DFT results

trigonal Ca<sub>4</sub>O<sub>3</sub>(OH)<sub>2</sub> (P-3m1); r2SCAN+rVV10; m<sub>e</sub>*: 0.91 m_e